magnesium polonide [F-43m] by PET-MAD-S 1.6 (machine-learned potential) -> shear modulus (Hill average) 11.36 GPa, Young's modulus (Hill average) 30.36 GPa, elastic constant C11 40.48 GPa, elastic constant C12 26.19 GPa, elastic constant C44 15.49 GPa, Poisson's ratio (Hill average) 0.337
Mg₂PdO₄ [Cmmm] by MACE-MPA-0 (machine-learned potential) -> shear modulus (Hill average) 54.84 GPa, Young's modulus (Hill average) 139.7 GPa, Poisson's ratio (Hill average) 0.274
CsKLi₂Cd₂O₄ [Cm] by HSE06 -> shear modulus (Hill average) 17.54 GPa, Young's modulus (Hill average) 47.01 GPa, energy of mixing from CsLiCdO2 and KLiCdO2 in the C2/m structure 10.40 meV/atom, Poisson's ratio (Hill average) 0.340, longitudinal speed of sound in a polycrystal 3.899 km/s, transverse speed of sound in a polycrystal 1.919 km/s
MgScZr [P4/nmm] by PET-OMat-S (machine-learned potential) -> shear modulus (Hill average) 25.01 GPa, Young's modulus (Hill average) 64.95 GPa, elastic constant C11 92.39 GPa, elastic constant C12 24.02 GPa, elastic constant C13 47.13 GPa, elastic constant C33 63.04 GPa
SnGeSi₅C [I-4] by PBEsol -> shear modulus (Hill average) 65.12 GPa, Young's modulus (Hill average) 160.6 GPa, elastic constant C11 166.2 GPa, elastic constant C12 67.08 GPa, elastic constant C13 71.09 GPa, elastic constant C33 153.1 GPa
Ta₄MoWCo₁₀ [Fmmm] by PET-OMat-S (machine-learned potential) -> shear modulus (Hill average) 92.04 GPa, Young's modulus (Hill average) 243.0 GPa, highest zone-centre vibration of the computed cell 254.2 cm⁻¹, energy of mixing from Ta2WCo5 and Ta2MoCo5 in the Pmmm structure -1.246 meV/atom, Poisson's ratio (Hill average) 0.320, longitudinal speed of sound in a polycrystal 5.204 km/s
ScIn₂AlGaN₅ [Cm] by PET-MAD-S 1.6+D3(BJ) (machine-learned potential) -> shear modulus (Hill average) 70.19 GPa, Young's modulus (Hill average) 184.0 GPa, highest zone-centre vibration of the computed cell 708.1 cm⁻¹, energy of mixing from ScIn2Ga2N5 and ScIn2Al2N5 in the Cm structure 1.583 meV/atom, Poisson's ratio (Hill average) 0.310, longitudinal speed of sound in a polycrystal 6.786 km/s
Zr₃Ni₄SiGe₃ [Imm2] by MACE-MPA-0 (machine-learned potential) -> shear modulus (Hill average) 89.80 GPa, Young's modulus (Hill average) 226.7 GPa, highest zone-centre vibration of the computed cell 352.7 cm⁻¹, energy of mixing from Zr3Ni4Ge4 and Zr3Ni4Si4 in the Immm structure 12.97 meV/atom, Poisson's ratio (Hill average) 0.262, longitudinal speed of sound in a polycrystal 6.073 km/s
Mg₂Zn₈Se₈TeS [C2] by PET-OMAD-S (machine-learned potential) -> shear modulus (Hill average) 23.46 GPa, Young's modulus (Hill average) 62.01 GPa, highest zone-centre vibration of the computed cell 329.6 cm⁻¹, energy of mixing from MgZn4Se4Te and MgZn4Se4S in the Imm2 structure 0.679 meV/atom, Poisson's ratio (Hill average) 0.322, longitudinal speed of sound in a polycrystal 4.284 km/s
Na₂Pb₂S₃ [C2/m] by r2SCAN -> shear modulus (Hill average) 14.14 GPa, Young's modulus (Hill average) 35.61 GPa, Poisson's ratio (Hill average) 0.259, longitudinal speed of sound in a polycrystal 3.077 km/s, transverse speed of sound in a polycrystal 1.754 km/s, elastic Debye temperature 189.5 K
Hf₃TiZn [Cmcm] by PET-MAD-S 1.6 (machine-learned potential) -> shear modulus (Hill average) 32.76 GPa, Young's modulus (Hill average) 88.20 GPa, highest zone-centre vibration of the computed cell 184.3 cm⁻¹, energy of mixing from Ti4Zn and Hf4Zn in the I4/mmm structure 24.64 meV/atom, Poisson's ratio (Hill average) 0.346, longitudinal speed of sound in a polycrystal 3.567 km/s
PtNi₂Ag₃O₆ [C2/m] by PET-OMat-S (machine-learned potential) -> shear modulus (Hill average) 41.78 GPa, Young's modulus (Hill average) 112.7 GPa, Poisson's ratio (Hill average) 0.348, longitudinal speed of sound in a polycrystal 4.748 km/s, transverse speed of sound in a polycrystal 2.290 km/s, elastic Debye temperature 328.4 K
CoPt₃Cu₃ [R3m] by MACE-MPA-0 (machine-learned potential) -> shear modulus (Hill average) 61.44 GPa, Young's modulus (Hill average) 165.8 GPa, elastic constant C11 320.6 GPa, elastic constant C12 147.7 GPa, elastic constant C13 115.3 GPa, elastic constant C33 269.5 GPa
AuInTe₂ [Pccm] by PET-OMat-S+D3(BJ) (machine-learned potential) (remark: doubtful: it relaxed to a cell whose proportions differ from the given one's by over 8%) -> shear modulus (Hill average) 11.74 GPa, Young's modulus (Hill average) 29.69 GPa, Poisson's ratio (Hill average) 0.264
Bi₂AsSe [R-3m] by MACE-MPA-0 (machine-learned potential) (remark: doubtful: it relaxed to a cell whose proportions differ from the given one's by over 8%) -> shear modulus (Hill average) 17.98 GPa, Young's modulus (Hill average) 48.86 GPa, elastic constant C11 84.09 GPa, elastic constant C12 41.62 GPa, elastic constant C13 51.91 GPa, elastic constant C33 63.22 GPa
ScWCr₄ [F-43m] by MACE-MPA-0 (machine-learned potential) -> shear modulus (Hill average) 51.84 GPa, Young's modulus (Hill average) 140.8 GPa, elastic constant C11 214.6 GPa, elastic constant C12 139.7 GPa, elastic constant C44 64.46 GPa, Poisson's ratio (Hill average) 0.357
CoPdPt2Cu10 [Pm] by MACE-MPA-0 (machine-learned potential) -> shear modulus (Hill average) 59.94 GPa, Young's modulus (Hill average) 159.3 GPa, highest zone-centre vibration of the computed cell 237.7 cm⁻¹, energy of mixing from CoPtCu5 and PdPtCu5 in the R3m structure 3.238 meV/atom, Poisson's ratio (Hill average) 0.329, longitudinal speed of sound in a polycrystal 4.646 km/s
VFe₂S₄ [Pm] by PET-OMat-S (machine-learned potential) -> shear modulus (Hill average) 28.58 GPa, Young's modulus (Hill average) 71.95 GPa, highest zone-centre vibration of the computed cell 429.8 cm⁻¹, Poisson's ratio (Hill average) 0.259, longitudinal speed of sound in a polycrystal 4.521 km/s, transverse speed of sound in a polycrystal 2.579 km/s
SrRhZn [P4/nmm] by PET-OMAD-S (machine-learned potential) -> shear modulus (Hill average) 25.43 GPa, Young's modulus (Hill average) 61.87 GPa, elastic constant C11 93.27 GPa, elastic constant C12 25.85 GPa, elastic constant C13 21.51 GPa, elastic constant C33 37.18 GPa
SnGe₂SiS₈ [P2] by PBEsol -> shear modulus (Hill average) 13.07 GPa, Young's modulus (Hill average) 32.23 GPa, highest zone-centre vibration of the computed cell 536.9 cm⁻¹, Poisson's ratio (Hill average) 0.233, longitudinal speed of sound in a polycrystal 3.450 km/s, transverse speed of sound in a polycrystal 2.035 km/s
MnZnF₄ [P2₁/c] by PBEsol (remark: not the ground state) -> shear modulus (Hill average) 31.20 GPa, Young's modulus (Hill average) 85.04 GPa, largest spin moment on one atom 4.144 μB, Poisson's ratio (Hill average) 0.363, longitudinal speed of sound in a polycrystal 5.717 km/s, transverse speed of sound in a polycrystal 2.654 km/s
CuGa₂AsSe₂ [Cmc2₁] by MACE-MPA-0 (machine-learned potential) -> shear modulus (Hill average) 19.26 GPa, Young's modulus (Hill average) 51.34 GPa, Poisson's ratio (Hill average) 0.333, longitudinal speed of sound in a polycrystal 3.842 km/s, transverse speed of sound in a polycrystal 1.922 km/s, elastic Debye temperature 225.2 K
AgAuSn₂Sb₂ [Pca2₁] by PET-MAD-S 1.6 (machine-learned potential) -> shear modulus (Hill average) 14.10 GPa, Young's modulus (Hill average) 39.57 GPa, highest zone-centre vibration of the computed cell 172.5 cm⁻¹, Poisson's ratio (Hill average) 0.404, longitudinal speed of sound in a polycrystal 3.211 km/s, transverse speed of sound in a polycrystal 1.291 km/s
Ta₈Nb₃ [C2/m] by PET-OMat-S (machine-learned potential) -> shear modulus (Hill average) 26.19 GPa, Young's modulus (Hill average) 74.97 GPa, Poisson's ratio (Hill average) 0.431, longitudinal speed of sound in a polycrystal 3.895 km/s, transverse speed of sound in a polycrystal 1.355 km/s, elastic Debye temperature 174.1 K